HSE06 gives C on O's site in monoclinic HfO2 (P21/c) (on the O site with 3 Hf neighbours at a mean 2.08 Å, net spin 1 μB at charge +1 and 0 μB at charge 0, in a metastable form at charge 0) (remark: it has rearranged away from the named sites; one charge is never the lowest (negative U); such energies were too low in their lab check) a vertical luminescence energy for conduction-band electron capture, initial defect charge +1 of 0.95 eV and a vertical optical ionization energy, electron to the conduction band, initial charge state 0 of 3.78 eV.